Formula  System  Functional  Remark  Result
polar orthorhombic (Pca21) ZrO2 with Te on 3.12% of the cation sites  stress-free, one Zr31TeO64 SQS, most favourable unconstrained ferroelectric reversal path identified in a cell of 32 f.u.  r²SCAN+rVV10  -  saddle-point volume per cation site 34.09 Å3; calculated VBM–CBM gap (at the transition state) 3.71 eV
Y-doped wurtzite AlN with Y on 16.7% of cation sites, filling adjacent (0001) planes one after another  stress-free Al40Y8N48 supercell, lowest-barrier unconstrained polarization reversal pathway found in 48 f.u.  r²SCAN+rVV10  -  saddle-point volume per cation site 23.28 Å3; axial ratio c/a of the saddle-point configuration 1.633; calculated VBM–CBM gap (at the transition state) 3.29 eV
antipolar Pbca-Hf0.5Zr0.5O2 with 6.25% of the host cations replaced by scandium and 1.56% of the oxygen sites left vacant to compensate  Hf15Zr15Sc2O63 SQS supercell, one configuration, matched to the polar phase's (111) plane at -2% biaxial strain, own lowest-energy orientation  r²SCAN+rVV10  -  volume/cation 32.60 Å3; σ_in-plane, mean (+ tensile, − compressive) -7.8 GPa
wurtzite AlN with 25% Yb on the cation sublattice  stress-free, one Al36Yb12N48 SQS, most favourable unconstrained ferroelectric reversal path identified in a cell of 48 f.u.  r²SCAN+rVV10  4f levels left out  saddle-point volume per cation site 23.94 Å3; axial ratio c/a of the saddle-point configuration 1.573; calculated VBM–CBM gap (at the transition state) 3.45 eV
V-doped polar orthorhombic (Pca2_1) Hf0.5Zr0.5O2 with V on 12.5% of the cation sites and compensating vacancies on 3.12% of the cation sites  σ = 0, Zr14Hf13V4O64 SQS (one configuration), homogeneous P reversal through Pbcm, O anions traversing the metal planes  r²SCAN+rVV10  -  saddle-point volume per cation site 32.33 Å3; calculated VBM–CBM gap (at the transition state) 1.85 eV
Y/Nb-codoped ZrO2 in the antipolar Pbca phase, 6.25 cation% Y and 6.25 cation% Nb  stress-free, Zr28Y2Nb2O64 SQS supercell, one configuration  r²SCAN+rVV10  -  volume/cation 33.76 Å3
zinc and silicon co-doped AlN, hexagonal BN-like polymorph with planarity enforced, 8.33% and 8.33% of cation sites respectively  wz (0001) in-plane lattice, ε_∥ = -2%, 1 SQS, Al40Zn4Si4N48  r²SCAN+rVV10  -  volume/cation 18.58 Å3; c/a 1.529; σ_in-plane, mean (+ tensile, − compressive) -45.1 GPa
wurtzite Al0.75Sc0.25N with 8.33% B on the cation sublattice  (0001) epitaxial film, +3% biaxial strain, alloy modeled by one Al32Sc12B4N48 SQS  r²SCAN+rVV10  -  volume/cation 22.62 Å3; c/a 1.451; mean dimensionless internal parameter, u 0.4004; σ_in-plane, mean (+ tensile, − compressive) 8.4 GPa
ZrO2:Ba (Pca2₁, 3.12% cation-site substitution, 1.56% of O sites vacant for charge balance)  Zr31BaO63 SQS (one configuration), (001) film strained biaxially by +2%, collective polarization reversal, o-t-o path  r²SCAN+rVV10  the tetragonal structure is no minimum here, so the path may pass by others  saddle-point volume per cation site 35.40 Å3; calculated VBM–CBM gap (at the transition state) 4.08 eV
monoclinic P21/c Hf0.5Zr0.5O2 with 6.25% cation-site Ga doping and 1.56% of O sites vacant for charge compensation  Hf15Zr15Ga2O63 SQS supercell, one configuration, matched to the polar phase's (111) plane at -2% biaxial strain, own lowest-energy orientation  r²SCAN+rVV10  the monoclinic phase is strongly distorted  volume/cation 34.20 Å3; σ_in-plane, mean (+ tensile, − compressive) -2.6 GPa
polar orthorhombic (Pca21) HfO2 with Ce on 6.25% of the cation sites  Hf30Ce2O64 SQS (one configuration), (111) film strained biaxially by -2%, collective polarization reversal, o-t-o path  r²SCAN+rVV10  the tetragonal structure is distorted  saddle-point volume per cation site 33.62 Å3; calculated VBM–CBM gap (at the transition state) 2.56 eV
tetragonal (P42/nmc) Hf0.5Zr0.5O2:Gd with Gd at a cation-site fraction of 6.25% and compensating V_O at an O-site fraction of 1.56%  Hf15Zr15Gd2O63 SQS supercell, one configuration, matched to the polar phase's (111) plane at +3% biaxial strain, own lowest-energy orientation  r²SCAN+rVV10  the tetragonal cell is distorted, and is tetragonal only on average  volume/cation 34.60 Å3; σ_in-plane, mean (+ tensile, − compressive) 5.3 GPa
planar-constrained hexagonal h-AlN with 25% of the cations replaced by Nd  stress-free, Al36Nd12N48 SQS supercell, one configuration  r²SCAN+rVV10  -  volume/cation 24.22 Å3; c/a 1.303
zinc and silicon co-doped GaN, hexagonal BN-like polymorph with planarity enforced, 4.17% and 4.17% of cation sites respectively  stress-free, Ga44Zn2Si2N48 SQS supercell, one configuration  r²SCAN+rVV10  -  volume/cation 22.03 Å3; c/a 1.424
polar orthorhombic (Pca21) HfO2  (001) layer, -2% biaxial strain, lowest polarization-inversion path found with no constraint on the path, 32 formula units  r²SCAN+rVV10  -  saddle-point volume per cation site 32.23 Å3; calculated VBM–CBM gap (at the transition state) 5.00 eV
tetragonal (P42/nmc) ZrO2 doped with Si on 3.12% of the cation sites, plus uncompensated vacancies on 1.56% of the O sites  stress-free, Zr31SiO63 SQS supercell, one configuration  r²SCAN+rVV10  -  volume/cation 33.32 Å3
planar-constrained hexagonal h-Al0.67Sc0.33N with 16.7% of the cations replaced by Ga  wz (0001) in-plane lattice, ε_∥ = +2%, 1 SQS, Al24Sc16Ga8N48  r²SCAN+rVV10  -  volume/cation 21.54 Å3; c/a 1.341; σ_in-plane, mean (+ tensile, − compressive) -13.0 GPa
ZrO2:Y (Pca2₁, 6.25% cation-site substitution, 1.56% of O sites vacant for charge balance)  (001) epitaxial film, -3% biaxial strain, alloy modeled by one Zr30Y2O63 SQS  r²SCAN+rVV10  -  volume/cation 32.91 Å3; mean displacement of the anions along the polar axis from the cubic fluorite positions 0.290 Å; σ_in-plane, mean (+ tensile, − compressive) -14.5 GPa
polar orthorhombic (Pca21) HfO2 with La on 3.12% of the cation sites, Al on 3.12% of the cation sites and compensating vacancies on 1.56% of the O sites  stress-free, one quasi-random Hf30LaAlO63 cell, uniform polarization reversal with oxygen crossing the cation planes, through Pbcm  r²SCAN+rVV10  -  saddle-point volume per cation site 32.51 Å3; calculated VBM–CBM gap (at the transition state) 4.04 eV
(V, N)-codoped Pbcn HfO2 with 12.5% of the cations replaced by V and 6.25% of the anions by N  stress-free, Hf28V4O60N4 SQS supercell, one configuration  r²SCAN+rVV10  -  volume/cation 35.53 Å3
polar orthorhombic (Pca21) HfO2 with W on 12.5% of the cation sites and compensating vacancies on 6.25% of the cation sites  stress-free, one quasi-random Hf26W4O64 cell, lowest unconstrained path found for polarization reversal in 32 formula units  r²SCAN+rVV10  the saddle is unconfirmed  saddle-point volume per cation site 34.44 Å3; calculated VBM–CBM gap (at the transition state) 3.32 eV
polar orthorhombic (Pca21) HfO2 with Lu on 6.25% of the cation sites and compensating vacancies on 1.56% of the O sites  stress-free, one quasi-random Hf30Lu2O63 cell, lowest unconstrained path found for polarization reversal in 32 formula units  r²SCAN+rVV10  -  saddle-point volume per cation site 33.11 Å3; calculated VBM–CBM gap (at the transition state) 3.82 eV
wurtzite AlN in which Ca replaces 4.17% of the cations and O replaces 4.17% of the anions  fully relaxed, one Al46Ca2N46O2 SQS, uniform switching through the layered hexagonal (P6_3/mmc) structure  r²SCAN+rVV10  -  saddle-point volume per cation site 19.98 Å3; axial ratio c/a of the saddle-point configuration 1.290; calculated VBM–CBM gap (at the transition state) 3.66 eV
tetragonal (P42/nmc) Hf0.5Zr0.5O2:Mn with Mn at a cation-site fraction of 6.25% and compensating V_O at an O-site fraction of 3.12%  stress-free, Hf15Zr15Mn2O62 SQS supercell, one configuration  r²SCAN+rVV10  -  volume/cation 33.16 Å3; total spin magnetic moment per cell, from a ferromagnetic starting configuration 10 μB